TiN (titanium mononitride) (Fm-3m, No. 225), I(i) migration, at rest I takes a site of N and pushes that atom out, at the highest saddle for diffusion in three dimensions, I next to 3 N and 3 Ti, host N/Ti displaced off the lattice sites / DFT-r2SCAN / Bader charge on I 0.27 e / QTAIM atomic basin volume of I 17.0 Å^3
bare Ir(111), I atom (bonded to Hf, and to Ir of the surface; one of 3 alike) of intact adsorbed HfI4, coverage 0.98 per nm² / r²SCAN on r²SCAN+rVV10 geometries (remark: partly dissociated, with a bond stretched by over 18%; at best metastable, as a reacted form is lower) / Bader atomic charge q(I) in the electronic ground state -0.37 e / final-state Bader charge of I, including the core-hole charge 0.03 e / increase in the adsorbate's Bader electron population with the core hole (an overestimate of the charge transfer) 0.76 / max–min spread in initial-state I 3d5/2 chemical shifts among like atoms 0.18 eV